Calculated properties

Q: What does r2SCAN+rVV10 give for P1 Ru1 S1 [P213]?
A: The net magnetic moment μ is 0.24 μB/atom.